Computed values

formula  space group  case  theory  remark  average electron effective mass [mₑ]
Cd3Zn2STe4  Cm  at 1 GPa  LDA  -  0.06
orthorhombic CuO3Si  Pmma, #51  (001) in-plane biaxial strain of -2.4%  rev-vdW-DF2  not the ground state; doubtful: the gap is so narrow that the bands may be inverted  2.01
monoclinic ordered WS0.5Te0.75Se0.75  Pm, #6  -  rVV10  -  0.53
orthorhombic MgPb3S4  Pmm2, #25  -  r2SCAN  -  0.21